DFT results

According to transition-state theory on r2SCAN+rVV10 (no better than guessing on published processes), the initial uptake of MoCl5 after the inhibitor pyridine (100 Pa; a full layer wherever it stays) on clean Mo(110) vs. SiOCH modelled as methylated a-SiO<sub>2</sub> with 2.8 Si-CH<sub>3</sub>/nm² and 1.4 OH/nm² (precursor supplied at 10 Pa) (remark: this method missed its lab check on sticking probabilities; first steps on ideal surfaces, not a film's selectivity; one patch of a glass that a learned potential made; the limits are for a further step that takes 1 s or no time; the slab may have a lower form; this approach missed its lab check on selectivity; uptake on Mo(110) may be too high) has a lower estimate of log10 of the relative uptake rate, Mo(110) vs. SiOCH, at T = 550 °C of -0.8 and an upper bound of log_10(r_Mo(110)/r_SiOCH), r = uptake rate, at 550 °C of 3.9.